Simulation summary

We ran MS-B86bl on Pt3S4TeSe (Cm) (remark: doubtful: it includes the strain energy of another functional's geometry) and found that its E_form is -0.28 eV per atom.
We ran AM05 on YCu2Sn (Fm-3m, cubic) and found that its E_form is -0.39 eV per atom.
When Sc3Ga4Si2 (P-62m, hexagonal) is calculated with PET-MAD-S 1.6 (machine-learned potential), the E_form is -0.54 eV per atom.
When Ca2Mg2AgAu3Zn2 (C2, monoclinic) is calculated with DFT-PBEsol, the E_form is -0.47 eV per atom.
When In3Ir2Ag (P4/mmm, tetragonal) is calculated with LAK, the E_form is -0.09 eV per atom.
When Y3NiLi2Al3 (P-62m) is calculated with DFT-PBEsol, the E_form is -0.31 eV per atom.
When YRu2Ge2 (I4/mmm, tetragonal) is calculated with DFT-r2SCAN, the E_form is -0.71 eV per atom.
We ran DFT (LDA) on Ta2CN (Cmc21, orthorhombic) and found that its E_form is -1.10 eV per atom.
We ran DFT (LDA) on Lu6P3TeSe2 (C2/m, monoclinic) (remark: doubtful: it includes the strain energy of another functional's geometry) and found that its E_form is -1.64 eV per atom.
We ran DFT-r2SCAN on LuRhH6 (R-3m, rhombohedral) and found that its E_form is -0.40 eV per atom.
We ran DFT-HSE06 on Mg2AgInTe4 (I-42m, tetragonal) and found that its E_form is -0.72 eV per atom.
When Li2CuRh3S6 (R-3, rhombohedral) is calculated with WC, the E_form is -0.68 eV per atom.
When Be2Cd3S3Te2 (R3m, rhombohedral) is calculated with DFT-PBEsol, the E_form is -0.48 eV per atom.
We ran DFT-r2SCAN on W3Ag (Cmmm, orthorhombic) and found that its E_form is 0.36 eV per atom.
We ran DFT-PBEsol on PdIrGe2 (Pmc21, orthorhombic) and found that its E_form is -0.45 eV per atom.
When Zn4SSe2Te (C2/m) is calculated with PET-OMAD-S (machine-learned potential), the E_form is -0.38 eV per atom.
We ran TPSS on Ti2CAs (P63/mmc, hexagonal) and found that its E_form is -1.00 eV per atom.
We ran r2SCAN+rVV10 on Al2AsSbO8 (Cmmm, orthorhombic) and found that its E_form is -2.36 eV per atom.
We ran DFT-HSE06 on Mg3Pd2CuGa3 (P-62m, hexagonal) (remark: doubtful: it includes the strain energy of another functional's geometry) and found that its E_form is -0.52 eV per atom.
We ran OFR2 on MoPt2Ag (P4/mmm, tetragonal) and found that its E_form is -0.24 eV per atom.
When In3GaTe2Se2 (Cm) is calculated with r2SCAN+rVV10 (remark: doubtful: it includes the strain energy of another functional's geometry), the E_form is -0.51 eV per atom.
We ran optB88-vdW on AuRhO2 (R-3m, rhombohedral) and found that its E_form is -0.73 eV per atom.
When HgZnSn2Bi4 (I-4) is calculated with PET-OMAD-S (machine-learned potential), the E_form is 0.12 eV per atom.
When ZnC2N2S2 (C2/m) is calculated with rVV10, the E_form is -0.04 eV per atom.